First-principles data

La-decorated O vacancy (2 adjacent Hf replaced with 2 La) in the vicinity of the a-HfO2-on-a-In2O3 interface, within non-crystalline HfO2, 5.4 Å from interface no. 1 | HSE06 hybrid DFT (remark: one site in one model; a metastable level; involves a charge at which the stack's own anions bond to each other; this method missed its lab check) | thermodynamic charge-state transition energy (+2/+1) measured from the valence band top of amorphous In2O3: 1.82 eV